Calculated properties

TaF5 on hydroxylated α-cristobalite SiO2(101) with 4.9 Q3 silanols per nm² (not dissociated, surface concentration 0.61E14 cm-2) was studied in r2SCAN+rVV10, where its length of the shortest adsorbate-to-surface Ta-O bond equals 2.22 Å, its min. d(H···F), H-bond with surface O-H as the donor equals 1.80 Å and its largest Ta-F bond length change upon adsorption equals 0.062 Å. Within vdW-DF2, TaCl5 adsorbed on the Ru(0001)(2×2)-O surface with O in hcp hollows at 1/4 ML (not dissociated, surface concentration 0.99E14 cm-2) is found to have a length of the shortest adsorbate-to-surface Ta-O bond of 2.03 Å. Within r2SCAN+rVV10, TaCl5 adsorbed on Si0.5Ge0.5(100) with OH on the Si and H on the Ge of each dimer, on alternate sides of the row (not dissociated, surface concentration 0.82E14 cm-2) (remark: one random arrangement of the alloy) is found to have a length of the shortest adsorbate-to-surface Ta-O bond of 2.19 Å, a min. d(H···Cl), H-bond with surface O-H as the donor of 2.35 Å and a largest Ta-Cl bond length change upon adsorption of 0.085 Å. Within r2SCAN+rVV10, Ta(NMe2)5 adsorbed on bare β-Ga2O3(010) (not dissociated, surface concentration 0.73E14 cm-2) (remark: partly dissociated, with a bond stretched by over 18%; the surface is metastable, as it has a lower form; at best metastable, as a reacted form is lower in r2SCAN+rVV10) is found to have a length of the shortest adsorbate-to-surface Ta-O bond of 2.08 Å, a length of the shortest adsorbate-to-surface N-Ga bond of 1.95 Å, a largest Ta-N bond length change upon adsorption of 0.483 Å, a largest C-N bond length change upon adsorption of 0.045 Å and a largest C-H bond length change upon adsorption of -0.018 Å. Within r2SCAN+rVV10, adsorbed TaCl5 on hydroxylated alpha-Al2O3(0001), 15.3 bridging OH/nm² (not dissociated, surface concentration 0.73E14 cm-2) (remark: a bond of the surface opens) is found to have a length of the shortest adsorbate-to-surface Ta-O bond of 2.03 Å, a min. d(H···Cl), H-bond with surface O-H as the donor of 2.12 Å and a largest Ta-Cl bond length change upon adsorption of 0.092 Å. Within r2SCAN+rVV10, TaCl5 adsorbed on Si(100)-(2×1), with one OH and one H on each dimer, and every OH on the same side of the row (coverage 0.85 per nm², intact) is found to have a length of the shortest adsorbate-to-surface Ta-O bond of 2.16 Å, a min. d(H···Cl), H-bond with surface O-H as the donor of 2.37 Å and a largest Ta-Cl bond length change upon adsorption of 0.081 Å.